Calculated properties

- NiCrLa2O6 (R-3): PBEsol formation energy from the elements -2.6 eV/atom
- RuRh2Ga3 (P4/mmm): PET-MAD-S 1.6 (machine-learned potential) atomic volume 13 A^3/atom